| crystal | space group | case | method | remark | result |
|---|---|---|---|---|---|
| TaSbO₅ | Cmcm | - | DFT-r2SCAN | - | density 4.986 g/cm³; mean distance to the nearest neighbour 1.890 Å; lattice constant a 7.446 Å; lattice constant b 9.205 Å; lattice constant c 7.439 Å; mean distance from the Sb site to its 5 nearest neighbours 1.894 Å |
| ordered Zr₀.₄Ti₀.₆N | R3̄m | (0001) plane strained biaxially by +1% | DFT-r2SCAN | - | density of states within about 0.2 eV of the Fermi level 0.397 states/eV per atom |
| FePtPdNi | Pmmm | -3.6% biaxial (001) strain at constant perpendicular cell length | DFT-PBE | - | net moment 1.13 μB per atom |
| CrVO₃ | R32 | (0001) plane strained biaxially by +1% | DFT-PBE | - | net moment 0.00 μB per atom |
| TaWCo3Cu | R3m | - | DFT-PBE | - | density of states within about 0.2 eV of the Fermi level 1.288 states/eV per atom |
| rutile-type CaBr2 | P42/mnm | - | HSE06@PBE | - | calculated smallest direct gap 5.816 eV |
| Ru2B3C | Pmn21 | - | r2SCAN+rVV10 | doubtful: it includes the strain energy of another functional's geometry | energy of formation 0.01 eV per atom |
| Hf₂Ti₂NbN₅ | R3m | - | PET-OMat-S (machine-learned potential) | - | bulk modulus 266 GPa |
| KEuSb₃ | Fddd | - | PBE+U | - | volume 34.7 Å³ per atom |
| GeSi5N8 | Pm | -1% biaxial strain in the (001) plane | DFT-PBEsol | - | hole mass (harmonic mean over directions) 1.103 m_e; mean in-plane stress, positive in tension -4.503 GPa |
| Ge3HfF10 | Pmmm | on the lattice of Sn3HfF10 | DFT-PBE | - | calculated band gap 2.45 eV |
| BaPbTi₂O₆ | Amm2 | (001) plane strained biaxially by +1.5% | DFT-PBEsol | - | energy relative to the unstrained cell 5.463 meV/atom; mean in-plane stress, positive in tension 4.792 GPa |